First-principles data

molybdenum (Mo) (Im-3m), pair of substitutional copper (replacing molybdenum) and interstitial carbon atoms, 108-site cell, d_pair = 2.10 Å, 4 host neighbors in common, CN(C–Mo) = 5
functional: DFT-r2SCAN
change in relaxation volume upon pair formation: 0.4 Å³
maximum host-atom displacement: 0.36 Å
q_Bader(Cu): -0.16 e
shortest Cu-Mo interatomic distance: 2.77 Å
Cu off-site displacement: 0.06 Å
q_Bader(C): -1.40 e

ruthenium aluminide (RuAl) (Pm-3m), pair of substitutional silicon (replacing aluminum) and interstitial oxygen atoms, CsCl prototype, 108-site cell, d = 1.74 Å, non-overlapping host neighbour shells, O neighbours: 1 Al + 4 Ru
functional: DFT-r2SCAN
change in relaxation volume upon pair formation: 0.8 Å³
maximum host-atom displacement: 0.22 Å
q_Bader(Si): 1.35 e
shortest Si-Ru interatomic distance: 2.34 Å
Si off-site displacement: 0.47 Å
q_Bader(O): -1.45 e